According to LAK on r²SCAN geometries, a Ga atom (bonded to 4 O; to 5 O without the defect; 2.28 Å from the defect) at an O vacancy (charge 0; the missing O was bonded to 2 Ga and 1 Zn; nearest metals Ga at 1.6 Å, Zn at 1.8 Å, Ga at 2.3 Å, Ga at 2.5 Å and Zn at 3.4 Å) in amorphous ternary oxide containing gallium and zinc in a mole ratio of 2 to 1 (remark: such values missed their lab check; a learned potential made the glass; the sign means little, as η is near 1) has a ⁷¹Ga C_Q of 21.5 MHz.
According to rev-vdW-DF2, the reaction Rh(C2H4)2(acac)* → Rh(CH3C(O)CHC(CH2)O)(C2H4)2* + H* on Rh(111) precovered with 15.9 Si per nm² (1.57 nm² cell, acac: acetylacetonate) has a C-H bond length in the transition state (breaking bond) of 2.09 Å, an imaginary frequency of the transition state (magnitude, rigid slab) of 61 1/cm, a Bader charge on the adsorbate in the transition state (net) of -0.64 e and a zero-point vibrational energy correction to the forward reaction barrier of -0.17 eV.
At the LAK on r²SCAN geometries level, Zn2SnO4 (P4122) with Ti on 6.25% of the Zn sites (1.5×10²¹ cm⁻³) (periodic array of neutral dopants, site beside 6 O, at the undoped r2SCAN lattice, site symmetry 2, no spin-orbit coupling) (remark: not checked against measurements) shows a total magnetization per dopant atom of 1.01 Bohr magnetons, a local magnetic moment of Ti of 0.88 Bohr magnetons and a magnetic moment on the atoms neighboring Ti of -0.03 Bohr magnetons.
According to rev-vdW-DF2//r²SCAN+rVV10, the etch step *Ga + *OH + HCl(g) → *Ga-Cl + H2O(g) (HCl turning OH into H2O; once the site has reacted with 1 HCl) on clean β-Ga2O3(010) surface (1.37 nm² cell) (remark: not checked against measurements; includes a rearrangement after desorption; the surface is metastable, as it has a lower form) has an energy required to desorb the volatile reaction product of 1.24 eV.